Computed values

crystal	system	theory	remark	result
H_i near the HfO$_{2}$/SiO$_{2}$/Si$_{0.75}$Ge$_{0.25}$(001) interface (Si$_{0.75}$Ge$_{0.25}$ strained to Si)	1.6 Å into the amorphous SiO2 from interface 1, the upper (001) face of Si0.75Ge0.25 against SiO2, bonded to 1 O at charge +1, bonded to 1 Si at charge -1	DFT-r2SCAN	one site in one model; one charge is only metastable; a lower state of another sort isn't counted; the same calculation in HSE06 missed its lab check	E(0/-1) − E$_{V}$, with E$_{V}$ of Si$_{0.75}$Ge$_{0.25}$ -1.55 eV
an O vacancy near the interface of SiO2 on Si0.75Ge0.25(001) strained to Si	2.7 Å into the amorphous SiO2 from interface 1, at a site bonded to 2 Si	HISS	one site in one model; one charge is only metastable; not converged with the cell's size; the same calculation in HSE06 missed its lab check	E(+2/+1) − E$_{V}$, with E$_{V}$ of Si$_{0.75}$Ge$_{0.25}$ -0.53 eV; E(+2/0) − E$_{V}$, with E$_{V}$ of Si$_{0.75}$Ge$_{0.25}$ -1.74 eV